CeFeGe3 in I4mm by r2SCAN -> mean Ce on-site force constant 94 N/m, mean Fe on-site force constant 215 N/m, mean Ge on-site force constant 114 N/m